Calculations on orthorhombic La₂MnRh₂ (space group Immm, #71) with r2SCAN yield a 4d-projected electron count per Rh site in the occupied bands of 8.4 and a Rh 4d-band center vs. EF (occupied states) of -2.42 eV.
With r2SCAN, we obtain for monoclinic Bi₄NiS₇ (space group C2/m, #12) a C44 of 12.5 GPa, a C55 of 24.8 GPa, a C66 of 41.9 GPa, a C15 of -4.2 GPa, a C25 of 0.7 GPa and a C35 of 1.2 GPa.
Calculations on orthorhombic Sc₂Cu₂Ga (space group Immm, #71) with r2SCAN yield a volume magnetization μ0M of 0.085 T and a spin polarization P at the Fermi energy of 12 %.
Calculations on monoclinic CrS₆F₂ (space group C2/m, #12) with r2SCAN+rVV10 yield a volume of 19 Å^3/atom.
Calculations on trigonal Ba₃Sr₂In₄ (space group P-3m1, #164) with r2SCAN yield a density of states at the Fermi level of 0.72 per eV per atom.
With r2SCAN, we obtain for orthorhombic ordered In₀.₅Ga₀.₅ (space group Pmmn, #59) (remark: elastically unstable) a crystallographic density Dx of 6.87 g/cm³.
Calculations on tetragonal CdGaAlS₄ (space group I-4, #82) with r2SCAN shifted to the HSE06 gap yield a direct absorption onset at α = 1 μm⁻¹ of 3.79 eV, a calculated onset energy in excess of the band gap Eg of 0.08 eV, a direct absorption onset at α = 10 μm⁻¹ of 4.68 eV, a linear absorption coefficient (direct transitions, 589 nm) of 0.00 per μm and a photovoltaic efficiency limit of a 0.5 μm film from direct optical transitions of 0.4 %.
With r2SCAN+rVV10, we obtain for monoclinic La₆IrS₅ (space group C2/m, #12) a ρλ along the worst axis of 37.3 ×10⁻¹⁶ Ω m².
Calculations on trigonal TlTiSbO₆ (space group P312, #149) with r2SCAN yield an E_form of -1.9 eV per atom.
Calculations on trigonal Pd₂ZrO₆ (space group P-31m, #162) with r2SCAN yield a bulk-to-shear modulus ratio of 2.33, a vl of 7.22 km/s, a S-wave velocity VS of 3.77 km/s, a vm of 4.22 km/s, a Debye temperature of 560 K and a glass limit of κ_lat of 1.6 W/mK.
Calculations on TiTaMo6 (space group Amm2) with r2SCAN yield a C11 of 366 GPa, a C12 of 155 GPa, a C13 of 210 GPa, a C22 of 418 GPa, a C23 of 155 GPa and a C33 of 369 GPa.
With r2SCAN, we obtain for Mn4Al11 (space group P-1) an ε2 at 3 eV excluding the intraband (Drude) term of 23 and an ε2 at 5 eV excluding the intraband (Drude) term of 14.